1. monoclinic HfO₂, Oᵢ, charge -1, spin 1/2, about C1 symmetry, nucleus: Hf with 7 O at 2.05 to 2.25 Å, 3.17 Å from the atom with the most spin: DD-PBE0 on HSE06 geometries (remark: this charge is never the stable one; the isotropic part lacks core polarization) isotropic component of the ¹⁷⁷Hf hyperfine tensor -10.3 MHz, axial part (A∥ − A_iso)/2 of the ¹⁷⁷Hf hyperfine tensor -0.37 MHz